{"formula": "P42/nmc tetragonal HfO2, Mg on 6.25% of cation sites, compensating O vacancies on 3.12% of O sites", "case": "polar-phase (001) in-plane lattice, ε_∥ = 0%, this phase in its lowest-energy epitaxial orientation, single quasirandom Hf30Mg2O62 supercell", "xc": "r2SCAN+rVV10", "remark": "the tetragonal cell is distorted, and is tetragonal only on average", "Bader charge of Mg (average) [e]": 1.77, "Bader charge of Hf (average) [e]": 2.73, "Bader charge of O (average) [e]": -1.38}
{"formula": "magnesium-doped wurtzite ZnO (66.7% of cation sites)", "case": "(0001)-oriented film at +2% biaxial strain, single Mg32Zn16O48 special quasirandom structure", "xc": "r2SCAN+rVV10", "Bader charge of Mg (average) [e]": 1.73, "Bader charge of Zn (average) [e]": 1.27, "Bader charge of O (average) [e]": -1.58}
{"formula": "magnesium-doped ZrO2, antipolar orthorhombic phase (Pbca), 3.12% of cation sites doped, 1.56% of oxygen sites vacant as compensation", "case": "polar-phase (111) in-plane lattice, ε_∥ = -3%, this phase in its lowest-energy epitaxial orientation, single quasirandom Zr31MgO63 supercell", "xc": "r2SCAN+rVV10", "Bader charge of Mg (average) [e]": 1.76, "Bader charge of Zr (average) [e]": 2.68, "Bader charge of O (average) [e]": -1.35}
{"formula": "polar orthorhombic (Pca21) Hf0.5Zr0.5O2 with Mg on 3.12% of the cation sites and compensating vacancies on 1.56% of the O sites", "case": "(111) film at +3% biaxial strain, one quasi-random Zr16Hf15MgO63 cell", "xc": "r2SCAN+rVV10", "Bader charge of Mg (average) [e]": 1.77, "Bader charge of Hf (average) [e]": 2.73, "Bader charge of Zr (average) [e]": 2.69, "Bader charge of O (average) [e]": -1.36}